{"compound": "orthorhombic SnSrO3", "space_group": "Pnma", "system": "+5.4% shear, axes [001] and [010]", "method": "DFT (r2SCAN)", "effective mass of electrons [mₑ]": 0.36}
{"compound": "rhombohedral SbCr2AlO6", "space_group": "R3", "method": "HSEsol", "effective mass of electrons [mₑ]": 0.69}
{"compound": "monoclinic LuY4LaO9", "space_group": "Cm", "method": "DFT (r2SCAN)", "effective mass of electrons [mₑ]": 1.11}
{"compound": "orthorhombic Ti2BaO5", "space_group": "Pnma", "method": "DFT-PBEsol", "effective mass of electrons [mₑ]": 1.80}
{"compound": "triclinic C12H16NiO2Se8", "space_group": "P-1", "method": "HSE06+D3(BJ)", "remark": "doubtful: it relaxed to a cell whose proportions differ from the given one's by over 8%", "effective mass of electrons [mₑ]": 2.36}
{"compound": "α-SrSiO3", "system": "+2.4% strain along [010], no Poisson relaxation", "method": "DFT (r2SCAN)", "effective mass of electrons [mₑ]": 0.47}
{"compound": "BaGe3Te4", "space_group": "Pm", "method": "DFT (r2SCAN)", "effective mass of electrons [mₑ]": 0.30}
{"compound": "CsMg3ZnPAs2", "space_group": "Pmm2", "system": "-1% biaxial strain in the (010) plane", "method": "DFT-PBEsol", "effective mass of electrons [mₑ]": 0.30}
{"compound": "trigonal SnSeO", "space_group": "P31", "method": "DFT (LDA)", "effective mass of electrons [mₑ]": 0.27}
{"compound": "monoclinic Ta2Mg2O7", "space_group": "C2/m", "method": "DFT-PBEsol", "effective mass of electrons [mₑ]": 1.72}
{"compound": "tetragonal ZnSn5Mg2O8", "space_group": "P4mm", "method": "r2SCAN+rVV10", "effective mass of electrons [mₑ]": 0.47}
{"compound": "cubic AlAg2NaF6", "space_group": "Fm-3m", "system": "at 6 GPa", "method": "DFT (r2SCAN)", "effective mass of electrons [mₑ]": 0.48}